PBEsol+DMFT at 1200 K predicts that CaCoF4 [#88] (double counting: following, kelvin: 1200) has a magnetic ions' share of the states at the poorer edge of the gap by DMFT, taken as 0 if there is no gap or a wide band sets it of 95 %. r²SCAN predicts that Co4Fe9Si3 [#166] has a calculated band gap of 0.00 eV. r²SCAN predicts that arsenic [#51] has a formation energy of 0.02 eV per atom. Experimentally, As (yellow) has a formation enthalpy of 14.6 kJ/mol (relative to grey arsenic). r²SCAN+rVV10 gives Ga2PdS4 [#136] a density of 4.12 g/cm³, an energy above competing phases of 32 meV/atom and a cohesive energy of 3.94 eV/atom.